HSE06 predicts that an Al atom (bonded to 3 O at 1.81 to 1.90 Å, 1 C at 2.01 Å and 1 F at 2.15 Å; bonded to the added F; 1.0 Å into the amorphous Al2O3 from the interface at the C face (000-1) of 4H-SiC) at a C dangling bond (backed by three Si) with added F (charge 0; 0.4 Å into the 4H-SiC from the interface at the C face (000-1) of 4H-SiC) in a stack of Al2O3 on 4H-SiC(0001) (remark: one small model of the interface; includes a wider rearrangement of the stack) has an intrinsic-atomic-orbital (IAO) charge of Al (ground state) of 1.20 e.
HSE06 gives an Al atom (bonded to 5 O at 1.78 to 1.96 Å; bonded to the added O; 1.7 Å into the amorphous Al2O3 from the interface at the Ga face (0001) of Al0.25Ga0.75N) at a Ga dangling bond (backed by three N) with added OH (charge 0; 0.3 Å into the amorphous Al2O3 from the interface at the Ga face (0001) of Al0.25Ga0.75N) in a stack of Al2O3/Al0.25Ga0.75N(0001) (remark: one small model of the interface; the glass has partly ordered) an intrinsic-atomic-orbital (IAO) charge of Al (ground state) of 1.31 e.